Simulation summary

Boltzmann equation in r2SCAN+U gives La₄Ni₃O₈ (I4/mmm) a coherence fraction κ_C/κ_L at room temperature (r2SCAN+U, BTE) of 9.07 % and a r2SCAN+U average phonon linewidth-to-frequency ratio at room temperature of 2.9 %. Boltzmann equation in r2SCAN+U gives Zn2W3O8 (P213) a coherence fraction κ_C/κ_L at room temperature (r2SCAN+U, BTE) of 4.55 %, a ratio of maximum to minimum directional lattice thermal conductivity at room temperature from the Boltzmann transport equation with r2SCAN+U of 1.00, a r2SCAN+U BTE phonon thermal conductivity κ_ph in the direction of poorest heat conduction at room temperature of 7.31 W/m-K, a mean relative phonon linewidth at room temperature (BTE, r2SCAN+U) of 1.14 % and an average κ_lat (r2SCAN+U, 300 K) of 7.30 W/m-K.